First-principles data

formula & case & method & remark & result \\
\hline
CH3O/Pt(111) & lateral cell area: 1.29 nm² & RPBE//rev-vdW-DF2 & - & adlayer formation energy per adsorbate at 9.3 nm⁻², from CH4(g), H2O(g) and H2(g) 2.78 eV; adlayer formation energy per adsorbate at 10.1 nm⁻², from CH4(g), H2O(g) and H2(g) 2.95 eV; adlayer formation energy per adsorbate at 10.9 nm⁻², from CH4(g), H2O(g) and H2(g) 3.14 eV \\
gas-phase dissociative ionization e⁻ + As(OEt)2 → As(OEt)⁺ + OEt + 2 e⁻ & - & ωB97M-V//ωB97X-D3(BJ) & not checked against measurements; a structure keeps a stray imaginary mode & thermochemical threshold at 0 K 10.76 eV \\